chalcopyrite BeGeP₂, Li_Be center, sublattice concentration 1/8 by MACE-MPA-0 (machine-learned potential) → substitutional energy 0.58 eV
AlLiPI (R3m), Zn_Li center, sublattice concentration 1/7 by PET-MAD-S 1.6 (machine-learned potential) → substitutional energy -0.63 eV